Computed values

compound	symmetry	method	remark	result
tetragonal sodium aluminium hydride	-	HSE06, of the electrons alone, at long wavelengths	-	birefringence δ 0.036; index of refraction 1.737
KAg3Se2	C2/m, No. 12	DFT-r2SCAN	-	high-frequency dielectric constant 8.07; frequency of the lowest-lying optic mode at the zone centre 19 cm⁻¹; highest phonon frequency at Γ with the non-analytical term correction 171 cm⁻¹
rock-salt sodium hydride	-	DFT-r2SCAN	-	net magnetization 0.00 μ_B/atom
Ho2Ag4InAl	P4/mmm, No. 123	DFT-r2SCAN	4f moments left out	net magnetization 0.00 μ_B/atom